Computed values

According to r²SCAN, AuIrS2 (R-3m) has an ω_LO,max of 410 cm^-1.

According to r²SCAN, monoclinic Ga1 Li1 N2 Sr1 (C2/m, #12) has an ω_LO,max of 737 cm^-1.